Simulation summary

Y$_2$NiAl$_3$ [No. 194] by r²SCAN => V/N 19 Å3/atom
Rh$_2$O$_3$ [No. 167] by r²SCAN => average Bader volume of Rh 11.8 Å^3, average Bader volume of O 9.7 Å^3